{"compound": "gas-phase electron-impact dissociative ionization CaBr₂ + e⁻ → Br⁺ + CaBr + 2e⁻", "method": "CCSD(T)//ωB97X-D3(BJ)", "remark": "not checked against measurements", "thermochemical onset at 0 K [eV]": 16.05}
{"compound": "cubic PtBaAs", "system": "r²SCAN geometry", "method": "r2SCAN+SOC", "remark": "without dispersion, so weakly bound layers or chains may lie too far apart", "ρ₀λ figure of merit in the constant-mean-free-path approximation [×10⁻¹⁶ Ω m²]": 75.2}
{"compound": "α-quartz silica", "space_group": "#154", "system": "F-Al pair (Fᵢ–Al_{Si}), charge +1, spin 1/2, about C1 symmetry, nucleus: Si with 4 O at 1.59 to 1.66 Å, 1.66 Å from the atom with the most spin", "method": "DD-PBE0 on HSE06 geometries", "remark": "a lower, rearranged state exists; HSE06, which gave the structure, may spread the hole too far", "spin density integrated over the atom's Voronoi cell [electrons]": -0.013}
{"compound": "amorphous Si₃N₄ film surface with NH₂ and NH site densities of 4.3 and 4.3 nm⁻², respectively", "system": "reaction C3H4F3S* → C3H3F3 + S* + H* at a full inhibitor layer of CF3C2H4SH (bound by CF3C2H4SH + NH2* → C3H4SF3* + NH3; 3.4 per nm²), 1.16 nm² periodic slab model", "method": "transition-state theory on HSE06-D3(BJ)//r2SCAN+rVV10", "remark": "r2SCAN+rVV10 missed its lab check on layers' densities and losses; its edge-sharing tetrahedra may be unusually reactive; one patch of a glass that a learned potential made; the loss may only thin the layer; the slab has a lower form", "base-10 logarithm of the per-site net rate in s⁻¹ at 150 °C, assuming no competing reactions": -10.9, "base-10 logarithm of the per-site net rate in s⁻¹ at 250 °C, assuming no competing reactions": -6.4, "base-10 logarithm of the per-site net rate in s⁻¹ at 350 °C, assuming no competing reactions": -3.2, "base-10 logarithm of the per-site net rate in s⁻¹ at 450 °C, assuming no competing reactions": -1.0}
{"compound": "ZrO₂ in the tetragonal P42/nmc structure with Yb replacing 6.25% of the cations, charge-balanced by vacancies on 1.56% of the O sites", "system": "0 GPa, Zr₃₀Yb₂O₆₃ quasirandom supercell, single configuration", "method": "HSE06", "remark": "not checked against measurements", "average high-frequency dielectric constant ε∞": 4.68}
{"compound": "OH on tetragonal WSi₂(112) with Si termination", "method": "optB88-vdW//rev-vdW-DF2", "remark": "the same calculation in rev-vdW-DF2 missed its lab check", "formation energy (reference species: H₂O(g), H₂(g)) [eV]": -1.45}
{"compound": "a Si dangling bond (backed by three O) near the interface of SiO2 on Si(001) (model 2)", "system": "2.6 Å into the amorphous SiO2 from interface 1, total charge 0, reaction: Si• + HF → Si-F + H", "method": "RPBE", "remark": "one path at one site in one model; the released atom ends up bonded, not free; the reactants have a lower arrangement; not checked against measurements", "formation energy of the initial state from the neutral dangling bond and gas-phase HF [eV]": 0.68}
{"compound": "the gas-phase dissociative ionization e⁻ + RhOF2 → RhF2⁺ + O + 2 e⁻", "method": "ωB97M-V//ωB97X-D3(BJ)", "remark": "not checked against measurements; unsure, as CCSD(T) disagrees", "thermochemical onset at 0 K [eV]": 13.57}